Calculated properties

At the DFT (PBE) level, KNaTaNbO$_{6}$ [Pmm2, no. 25] (remark: doubtful: the cell and its end members may not have kept one structure) shows an E$_{mix}$ (ref. K$_{2}$TaNbO$_{6}$ and Na$_{2}$TaNbO$_{6}$, both P4mm) of 2.126 meV atom⁻¹.